First-principles data

Crystal; Symmetry; Case; Functional; Result
monoclinic Cu2HgSnSe3Te; Cm, #8; neutral Hg antisite on the Sn site, 32-atom cell; PBEsol; DOS within ~0.4 eV of EF 0.338 states/eV per atom
orthorhombic YZr3N4; Cmmm, #65; neutral N monovacancy (next to 1 Y and 5 Zr), 32-atom cell; PBEsol; DOS within ~0.4 eV of EF 0.284 states/eV per atom
monoclinic Hf3Zr2C2N3; Cm, #8; C-site B (next to 3 Hf and 3 Zr), 1 in 6; rev-vdW-DF2; DOS within ~0.4 eV of EF 0.245 states/eV per atom
BaCaCu2Si2; P-3m1; -; r2SCAN; DOS within ~0.4 eV of EF 0.557 states/eV per atom
C14 TaCo2; P63/mmc; Ga substituting for Co (site 2 of 2), 12.5% Ga; HSE06; "DOS within ~0.4 eV of EF 0.439 states/eV per atom; spin polarisation near the Fermi level 16.28 %; net spin magnetic moment per cell 15.9 Bohr magnetons; maximum site-projected spin moment 2.228 Bohr magnetons"
rhombohedral Sc4CoZnGa2; R-3m, #166; Zn-site Ag, 1 in 4; PBEsol; "DOS within ~0.4 eV of EF 0.592 states/eV per atom; spin polarisation near the Fermi level 2.72 %; net spin magnetic moment per cell 2.085 Bohr magnetons; maximum site-projected spin moment 0.923 Bohr magnetons"
Ti5Ge3; P63/mcm; La substituting for Ti (15-fold site), 1 in 20; rev-vdW-DF2; DOS within ~0.4 eV of EF 0.794 states/eV per atom
monoclinic Au7CdAg2; C2/m, #12; -; r2SCAN; "DOS within ~0.4 eV of EF 0.256 states/eV per atom; mixing enthalpy with respect to C2/m Au7Ag3 and C2/m Au7Cd3 -7.454 meV atom⁻¹"
tetragonal Y4Au3Zn; P4/mmm, #123; -; OFR2; DOS within ~0.4 eV of EF 0.670 states/eV per atom
1T-TiSe2; -; Ti-site Te, 1 in 9; LDA; DOS within ~0.4 eV of EF 0.386 states/eV per atom
orthorhombic Sr2Rh5Zn5; Pmmm, #47; Sr-site Na (next to 12 Rh and 6 Zn), 1 in 4; r2SCAN; DOS within ~0.4 eV of EF 0.589 states/eV per atom
PdNi3Ga3Al; R3; neutral Ga-on-Pd antisite, 32-atom cell; LDA; DOS within ~0.4 eV of EF 0.241 states/eV per atom
cubic Ir2ZnGa; Fm-3m, #225; neutral Ir antisite on the Zn site, 32-atom cell; MS-B86bl; DOS within ~0.4 eV of EF 0.351 states/eV per atom
tetragonal V3B2; P4/mbm, #127; vanadium-site Sn (12-fold site), 1 in 18; SOGGA; DOS within ~0.4 eV of EF 0.412 states/eV per atom
trigonal Ti2CN; P3m1, #156; Ti-site Mo (site 1 of 6), 1 in 24; r²SCAN+SOC; DOS within ~0.4 eV of EF 0.331 states/eV per atom
cubic CaMg2La; Fm-3m, #225; Ca-site Sc, 1 in 8; HSE06; DOS within ~0.4 eV of EF 0.717 states/eV per atom